Calculated properties

According to GGA-PBEsol, zirconium at the titanium position (Zr_Ti) (site 3 of 3) in Ti3Ta3Al2C4 (#156) (1 in 12) has a DOS within ~0.4 eV of E_F of 0.337 states/eV per atom. According to GGA-PBEsol, silicon at the antimony position (Si_Sb) (site 1 of 5) in ordered Ga0.8Al0.2Sb (#8) (1 in 15) (remark: doubtful) has a ΔE_sub of 0.6 eV. According to GGA-PBE, neutral oxygen at an interstitial site (O_i) in ZnSnPAs (#160) (28-atom cell) has a DOS within ~0.4 eV of E_F of 0.118 states/eV per atom. According to GGA-PBE, NbMoCN (#156) has an E_form of -0.4 eV atom⁻¹. According to r²SCAN, a (100)-cut slab of ordered W0.5Mo0.5Si2 (about 8 Å thick ({001} on the underlying tetragonal axes)) has a theoretical band gap of 0.0 eV. According to PET-OMat-S (machine-learned potential), CsCl-type cesium hydride (#221) has an E_form of -0.1 eV atom⁻¹. Experimentally, CsH (Fm-3m) has a formation enthalpy of -49.91 kJ/mol. At the HSE06@PBE level, GaAlSe3 (#8) shows a theoretical band gap of 1.4 eV. At the r²SCAN level, a free-standing 2D crystal of 3R-MoSSe (#160) (2 layers) (remark: doubtful) shows a VBM depth below vacuum of 6.0 eV.